Calculated properties

HSE06 gives an interstitial boron atom (B_{i}) in InAs a r_min(B–As), charge state q = +3 of 2.04 Å and a r_min(B–As), charge state q = +1 of 1.84 Å.